Simulation summary

r²SCAN predicts that niobium nitride (space group Fm-3m, no. 225) (sheared along [001] on (110), cell otherwise free to relax) (remark: this method missed its lab check; in r2SCAN the structure is unstable, or nearly so, even before it's strained; another distortion may set in much earlier; earlier instabilities weren't tested) has a theoretical strength as a fraction of the shear modulus (τth/μ) of 0.937.